Simulation summary

compound, symmetry, functional, ΔEf [eV per atom]
LuAu2, I4/mmm, r2SCAN, -0.92
Hg5Te4S, P3m1, r2SCAN+rVV10, -0.14
Co10GeB3, Fm-3m, r2SCAN, -0.08
Cs3CuS2, R-3c, r2SCAN+rVV10, -1.10